Compound & Case & Functional & Remark & Removal energy (at the easiest site found, with any ligands taken from the surface) [eV] \\
\hline
initially bare Si(100), with buckled dimers (p(2×2)), after adsorbing 5.1 HBr per nm² & removal of one surface atom as SiBr2(g), 1.18 nm² cell & r2SCAN+rVV10 & not checked against measurements; a rebuilt layer, which a real surface needn't reach; an upper bound & 3.61 \\
amorphous InGaZnO$_{4}$ with 6.0 oxygen atoms per nm² of its clean surface exchanged for fluorine at 2 F per O & removal of one surface atom as InF3(g), 1.16 nm² cell & r2SCAN+rVV10 & not checked against measurements; an upper bound; one patch of a glass that a learned potential made & 5.58 \\
Al(100) slab, initially bare, with O surface coverage of 12.6 atoms per square nanometre & removal of one surface atom as AlO(g), 1.27 nm² cell & rev-vdW-DF2//r2SCAN+rVV10 & not checked against measurements; a rebuilt layer, which a real surface needn't reach; an upper bound & 6.22 \\
initially bare Pt(111), after adsorbing 7.5 Cl per nm² & removal of one surface atom as PtCl4(g), 0.80 nm² cell & r2SCAN+rVV10 & not checked against measurements; an upper bound & 5.87 \\
Cu(110) slab, initially bare, with I surface coverage of 1.4 atoms per square nanometre & removal of one surface atom as Cu(g), 0.72 nm² cell & r2SCAN+rVV10 & not checked against measurements; an upper bound & 4.41 \\
clean p(2×2)-reconstructed Ge(100) surface with asymmetric (buckled) dimers after uptake of 9.4 F atoms/nm² & removal of one surface atom as GeF2(g), 1.28 nm² cell & r2SCAN+rVV10 & not checked against measurements; a rebuilt layer, which a real surface needn't reach; an upper bound & 2.28 \\
Cl/Si$_{0.5}$Ge$_{0.5}$(100)-(2×1) (one Cl per dimer atom) + 13.1 O(ads) per nm² & removal of one surface atom as GeO(g), 1.23 nm² cell & HSE06//r2SCAN+rVV10 & not checked against measurements; a rebuilt layer, which a real surface needn't reach; an upper bound; one random arrangement of the alloy & 4.21 \\
monolayer MoS2, after adsorbing 2.9 O per nm² & removal of one surface atom as MoO3(g), 1.40 nm² cell & HSE06//r2SCAN+rVV10 & not checked against measurements; an upper bound; this coverage is unstable against its neighbours, or a lower structure was missed & 5.37 \\